r²SCAN+rVV10 run on CdTl₆I₂Br₆ (Fm-3m) finished: absolute value of the nuclear quadrupole coupling constant of bromine = 62.9 MHz, max. NQR freq. (Br) = 31.4 MHz
r2SCAN run on InHf₂ScC (P4/mmm) finished: N(EF) including spin-orbit coupling = 0.44 per eV per atom
r²SCAN+U+rVV10 run on Ag₂CuSe₂O₆ (C2/m) finished: onset of opposite-spin states below the top of the valence band = 0.17 eV, conduction band edge splitting ΔEc between spin channels = 1.47 eV
r2SCAN run on Ir₃MgY₂Si₄ (P-4m2) finished: bulk modulus B = 155 GPa